Calculated properties

Task: estimate the PBEsol result for orthorhombic TaMo [Cmmm].
Answer: ΔH_f -0.1 eV per atom

Task: estimate the PBE result for SrMgSeTe [R3m].
Answer: harmonic mean of the directional hole effective masses 0.408 m₀, arithmetic mean of the Voigt and Reuss shear moduli 20.86 GPa, Young's modulus E in the Hill approximation 53.81 GPa, elastic stiffness c11 66.44 GPa and elastic stiffness c12 32.23 GPa

Q: What does PBE give for ErTaO4 [I-4m2]?
A: The ΔH_f is -3.1 eV per atom.

Q: What does r2SCAN+rVV10 give for trigonal ordered Al0.5Ga0.5N [P3m1] (-1% biaxial strain in the (11-20) plane) (remark: without LO-TO splitting)?
A: The highest-frequency Γ mode without LO–TO splitting is 738 cm⁻¹.